Computed values

Q: What does DFT (PBEsol) give for a neutral Te-on-Se antisite (site 1 of 3) in Cd4Hg2Se3Te3 (P3m1) (36-atom cell, from the pure elements)?
A: The defect formation energy is 0.27 eV.

Task: estimate the optPBE-vdW result for a neutral Sn vacancy (site 1 of 3) in Sr2AuCu3Sn4 (P-4m2) (30-atom cell, from the pure elements) (remark: doubtful: it includes the strain energy of another functional's geometry).
Answer: defect formation energy 0.94 eV

Task: estimate the PET-MAD-S 1.6 (machine-learned potential) result for the V_Ca (q = 0) defect (site 2 of 2) in SrCa2YPt (P4/mmm) (30 atoms per supercell, pure elements as reference).
Answer: defect formation energy 0.80 eV

Q: What does LAK give for a neutral Sr vacancy (3-fold site) in orthorhombic Sr2Si (Pnma) (24-atom cell, Sr-rich) (remark: doubtful: it includes the strain energy of another functional's geometry)?
A: The defect formation energy is 2.65 eV.